DFT results

Calculations on the recoil ejection of GeH2 from the surface of Si0.5Ge0.5(100)-(2×1):H surface (initially one H per dimer atom) with HF added at a coverage of 0.8 nm⁻² (kick along the outward normal to the group GeH2 as a whole, which has 1 Ge-Si and 1 Ge-Ge bonds to the surface and whose Ge lies 1.38 Å below the highest atom, 1.22 nm² cell at 0 K) with r2SCAN meta-GGA yield a length of its Ge-Si bond to the surface (before the kick) of 2.39 Å, a length of its Ge-Ge bond to the surface (before the kick) of 2.43 Å, a mean Ge-H bond length within the group (before the kick) of 1.54 Å and a total Bader charge of the group (before the kick) of -0.12 e.